Calculated properties

Task: estimate the SG4 result for InScS2 in R3m.
Answer: compression modulus 52 GPa

Q: What does PET-MAD-S 1.6+D3(BJ) (machine-learned potential) give for PbRuTaLi in F-43m?
A: The compression modulus is 186 GPa.

Q: What does PET-MAD-S 1.6 (machine-learned potential) give for TiTaNbIr in F-43m?
A: The compression modulus is 172 GPa.

Task: estimate the PET-OMAD-S (machine-learned potential) result for In2SbS in P4/mmm.
Answer: compression modulus 59 GPa